Calculations on Si3C in P3m1 (at 6 GPa) with HSE06 yield a density of states within about 0.4 eV of the Fermi level of 0.149 states/eV per atom.